Computed values

| Formula | Symmetry | Functional | Result |
|---|---|---|---|
| Ba3N4W | Pbca, #61 | r²SCAN | m*_DOS (electrons) 1.5 mₑ; effective conduction band density of states (300 K) 4.8e+19 cm⁻³; energy of the next conduction band above the lowest one 0.00 eV; m_h 9.8 mₑ; m_dh* 9.1 mₑ; N_V (300 K) 6.9e+20 cm⁻³ |
| C14H40N6O16 | P-1, #2 | r2SCAN+rVV10 | m*_DOS (electrons) 20 mₑ; effective conduction band density of states (300 K) 2.2e+21 cm⁻³; energy of the next conduction band above the lowest one 0.35 eV; m_h 31 mₑ; m_dh* 13 mₑ; N_V (300 K) 1.1e+21 cm⁻³ |
| MgTi2O4 | Imma | r2SCAN+U | m*_DOS (electrons) 11 mₑ; effective conduction band density of states (300 K) 8.9e+20 cm⁻³; ΔE to next CB (same spin) 0.15 eV; m_h 4.6 mₑ; m_dh* 4.7 mₑ; N_V (300 K) 2.6e+20 cm⁻³ |
| RbErZnS3 | Cmcm | r2SCAN+rVV10 | m*_DOS (electrons) 0.80 mₑ; effective conduction band density of states (300 K) 1.8e+19 cm⁻³; energy of the next conduction band above the lowest one 0.31 eV; m_h 0.84 mₑ; m_dh* 1.4 mₑ; N_V (300 K) 4.4e+19 cm⁻³ |
| C13H16FNO | P21 | r2SCAN+rVV10 | m*_DOS (electrons) 7.2 mₑ; effective conduction band density of states (300 K) 4.9e+20 cm⁻³; energy of the next conduction band above the lowest one 0.00 eV; m_h 25 mₑ; m_dh* 12 mₑ; N_V (300 K) 9.9e+20 cm⁻³ |
| AgCuS3Zr | Pnma, #62 | r²SCAN | m*_DOS (electrons) 2.7 mₑ; effective conduction band density of states (300 K) 1.1e+20 cm⁻³; energy of the next conduction band above the lowest one 0.00 eV; m_h 0.75 mₑ; m_dh* 1.8 mₑ; N_V (300 K) 6.3e+19 cm⁻³ |
| PbFCl-type lanthanum sulfofluoride | - | r²SCAN | m*_DOS (electrons) 0.54 mₑ; effective conduction band density of states (300 K) 9.9e+18 cm⁻³; energy of the next conduction band above the lowest one 1.19 eV; m_h 1.4 mₑ; m_dh* 2.2 mₑ; N_V (300 K) 8e+19 cm⁻³ |
| CaCr2S4 | Imma, #74 | r²SCAN | m*_DOS (electrons) 0.38 mₑ; effective conduction band density of states (300 K) 5.9e+18 cm⁻³; ΔE to next CB (same spin) 0.13 eV; energy separation to the opposite-spin conduction band minimum 0.13 eV; m_h 2.2 mₑ; m_dh* 3.1 mₑ |